bare TiN(100) versus amorphous SiO2 with 4.1 OH per nm², initial uptake of MoOF4 with no inhibitor, at 10 Pa precursor by transition-state theory on optB88-vdW//r2SCAN+rVV10 (no better than guessing on published processes) (remark: r2SCAN+rVV10 missed its lab check on sticking probabilities; first steps on ideal surfaces, not a film's selectivity; one patch of a glass that a learned potential made; the slab has a lower form; this approach missed its lab check on selectivity; uptake on TiN(100) may be too high) -> decimal log of the ratio of uptake rates on TiN(100) and on SiO2 at 250 °C 0.1, decimal log of the ratio of uptake rates on TiN(100) and on SiO2 at 400 °C 0.8, decimal log of the ratio of uptake rates on TiN(100) and on SiO2 at 550 °C 1.5